crystal & case & method & remark & shortest Mn-O distance from the solute [Å] & shortest Mn-Rh distance from the solute [Å] & Bader charge of the Mn solute [e] & Hirshfeld magnetic moment of the Mn solute [μB] & Voronoi volume of the Mn solute [Å³] \\
\hline
Mn_Al substitutional defect at the coincidence interface between RhAl(110) and O-terminated SiO2(0001) (α-quartz) & most stable site, one solute atom per 1.25 nm², matched at 10:6 surface cells, rotated by 0°, SiO2 strained by 0.9% and -1.1% & r2SCAN meta-GGA & an idealized interface, with no sites tried inside the SiO2; the partner has distorted & 2.03 & 2.58 & 1.00 & 3.98 & 14.4 \\